DFT results

- cubic LaSc3B [Pm-3m]: LDA density of states within about 0.2 eV of the Fermi level 1.401 states/eV per atom
- Co2FeAl [Fm-3m]: WC (remark: doubtful) density of states within about 0.2 eV of the Fermi level 0.273 states/eV per atom, spin polarisation near the Fermi level 58.23 %
- rhombohedral MnCr3Si4 [R3], +1.6% biaxial strain in the (0001) plane: GGA-PBE density of states within about 0.2 eV of the Fermi level 0.824 states/eV per atom, spin polarisation near the Fermi level 9.19 %, largest spin moment on one atom 1.169 μB
- ZrNbCSi [R3m]: PW91 density of states within about 0.2 eV of the Fermi level 0.685 states/eV per atom, mean Fermi velocity 3.427 10⁵ m/s
- L21 InCu2Lu: r²SCAN density of states within about 0.2 eV of the Fermi level 0.314 states/eV per atom, mean Fermi velocity 7.348 10⁵ m/s
- tetragonal YCoO3 (yttrium cobaltite) [P4mm], at 6 GPa: GGA-PBE (remark: doubtful) density of states within about 0.2 eV of the Fermi level 0.306 states/eV per atom
- cubic Ti2LaCaO6 [Fm-3m]: BLYP density of states within about 0.2 eV of the Fermi level 0.269 states/eV per atom
- hexagonal WTaN2 [P-6m2], -2.25% biaxial strain in the (10-10) plane: AM05 density of states within about 0.2 eV of the Fermi level 0.402 states/eV per atom, mean Fermi velocity 5.667 10⁵ m/s